fluorcaphite (SrCa4P3O12F), (10-11) surface by r²SCAN -> surface formation energy 0.92 J m-2